Calculated properties

lanthanum gallium germanide (La2GaGe2) in C2/m by r2SCAN+rVV10 => heat of formation -0.9 eV atom⁻¹